Simulation summary

scalar-relativistic r²SCAN gives an isolated system of one neutral neon atom and one neutral phosphorus atom (lowest electronic state found, spin-unrestricted) a mean-square total spin ⟨S²⟩ at a distance of 0.1 Å of 0.75, a mean-square total spin ⟨S²⟩ at a distance of 0.125 Å of 0.75, a mean-square total spin ⟨S²⟩ at a distance of 0.15 Å of 0.75, a mean-square total spin ⟨S²⟩ at a distance of 0.2 Å of 0.75, a mean-square total spin ⟨S²⟩ at a distance of 0.25 Å of 0.75 and a mean-square total spin ⟨S²⟩ at a distance of 0.3 Å of 0.75. scalar-relativistic r²SCAN predicts that an isolated system of one neutral phosphorus atom and one neutral platinum atom (lowest electronic state found, spin-unrestricted) has a mean-square total spin ⟨S²⟩ at a distance of 0.25 Å of 0.76, a mean-square total spin ⟨S²⟩ at a distance of 0.3 Å of 0.75, a mean-square total spin ⟨S²⟩ at a distance of 0.35 Å of 0.76, a mean-square total spin ⟨S²⟩ at a distance of 0.4 Å of 0.76, a mean-square total spin ⟨S²⟩ at a distance of 0.45 Å of 0.76 and a mean-square total spin ⟨S²⟩ at a distance of 0.5 Å of 0.76. scalar-relativistic r²SCAN gives an isolated pair of neutral Ca and Pd atoms (lowest electronic state found, spin-unrestricted) a mean-square total spin ⟨S²⟩ at a distance of 0.6 Å of 2.01, a mean-square total spin ⟨S²⟩ at a distance of 0.7 Å of 0.00, a mean-square total spin ⟨S²⟩ at a distance of 0.8 Å of 0.00, a mean-square total spin ⟨S²⟩ at a distance of 0.9 Å of 0.00, a mean-square total spin ⟨S²⟩ at a distance of 1 Å of 0.00 and a mean-square total spin ⟨S²⟩ at a distance of 1.1 Å of 0.00. scalar-relativistic r²SCAN gives an isolated system of one neutral helium atom and one neutral niobium atom (lowest electronic state found, spin-unrestricted) a mean-square total spin ⟨S²⟩ at a distance of 1.3 Å of 8.75, a mean-square total spin ⟨S²⟩ at a distance of 1.4 Å of 8.75, a mean-square total spin ⟨S²⟩ at a distance of 1.5 Å of 8.75, a mean-square total spin ⟨S²⟩ at a distance of 1.6 Å of 8.75, a mean-square total spin ⟨S²⟩ at a distance of 1.8 Å of 8.75 and a mean-square total spin ⟨S²⟩ at a distance of 2 Å of 8.75.